We ran r²SCAN+rVV10 on Pt7Cu5 (space group C2/m) and found that its V/N is 13.7 A^3/atom.